Simulation summary

We ran SevenNet-0 (machine-learned potential) on an As-on-Si substitution (AsSi) (next to 1 Pd, 5 Pt and 2 Si) in monoclinic Pt3PdGeSi3 in Pm (1 in 12) and found that its ΔE_sub is 0.47 eV.

We ran r2SCAN on an As-on-P substitution (AsP) in rhombohedral Na4HgP2 in R-3m (1 in 8) and found that its ΔE_sub is -0.18 eV.

When a Nb-on-Ti substitution (NbTi) in tetragonal TiTaC2 in P4/mmm (1 in 8) is calculated with PBEsol, the ΔE_sub is 0.72 eV.

When a Ga-on-Pb substitution (GaPb) (next to 4 Se and 2 Te) in orthorhombic Pb5SeTe4 in Fmmm (1 in 15) is calculated with PBE, the ΔE_sub is 1.05 eV.

When In substituting for Si in KAlSiO4 in P31c (1 in 6) is calculated with r2SCAN (remark: doubtful), the ΔE_sub is 8.33 eV.

We ran PBEsol on Na substituting for Mg (site 3 of 3) in Mg5ZnO6 in Cmmm (1 in 20) and found that its ΔE_sub is 3.92 eV.

We ran PET-MAD-S 1.6 (machine-learned potential) on a Ga-on-Si substitution (GaSi) in orthorhombic HfSiC2 in Cmc2_1 (under +1.5% of biaxial strain in the (10-10) plane (on the ordered crystal's own axes), 1 in 8) and found that its ΔE_sub is 1.17 eV.

When a Br-on-S substitution (BrS) in Janus SnSSe (1 in 9) is calculated with PBE+D3(BJ), the ΔE_sub is -0.15 eV.

When a Ge-on-Al substitution (GeAl) in rhombohedral ScAlN2 in R-3m (1 in 7) is calculated with TPSS (remark: doubtful: it includes the strain energy of another functional's geometry), the ΔE_sub is 3.79 eV.

When a Si-on-Al substitution (SiAl) (4-fold site) in rhombohedral Al2CTe in R3m (1 in 32) is calculated with PET-OMat-S (machine-learned potential), the ΔE_sub is 0.74 eV.

We ran PET-OMat-S (machine-learned potential) on a Pb-on-Ga substitution (PbGa) in trigonal InGaAsSb in P3m1 (1 in 9) and found that its ΔE_sub is 0.53 eV.

When Cu substituting for Zn in CdZn2O3 in Imm2 (1 in 10) is calculated with PBEsol, the ΔE_sub is 2.56 eV.

When a Li-on-Cu substitution (LiCu) in orthorhombic WCuAl4 in Cmme (1 in 6) is calculated with PBEsol, the ΔE_sub is 0.42 eV.

When a Cd-on-Sc substitution (CdSc) (site 1 of 2) in trigonal Sc2InN3 in P-3m1 (1 in 12) is calculated with PET-OMat-S (machine-learned potential), the ΔE_sub is 5.73 eV.

We ran PBEsol+D3(BJ) on a Ga-on-Ge substitution (GaGe) in 3C-germanium carbide (1 in 16) (remark: doubtful: it includes the strain energy of another functional's geometry) and found that its ΔE_sub is 1.22 eV.

We ran MACE-MPA-0 (machine-learned potential) on As substituting for S in NbMoSSe3 in P3m1 (1 in 4) (remark: doubtful: it includes the strain energy of another functional's geometry) and found that its ΔE_sub is 2.03 eV.